rev-vdW-DF2 on r2SCAN+rVV10 geometries gives one Xe atom in TiSi2O6 with an amorphous structure (at one cell's bottleneck, in a ring of 4 Ti, 4 Si and 8 O atoms, centred 1.49 Å from the nearest atom of the undisturbed glass, closest contact Xe to O 2.76 Å) (remark: not checked against measurements; a learned potential made the glass; bonds of the glass change) an activation energy for permeation, from the gas phase to the top of the easiest path through the glass of 2.97 eV.

RPBE//r2SCAN+rVV10 gives the reaction N(surface) + 3 HF(g) → 3 F(surface) + NH3(g) on initially bare GaN(10-10), after replacing 6.1 N per nm² by 3 F each (0.99 nm² cell) (remark: not checked against measurements; a rebuilt layer, which a real surface needn't reach) a mean energy of reaction for building up this coverage from zero of -2.40 eV and an average reaction energy from 4.1 per nm² to this coverage of -1.53 eV.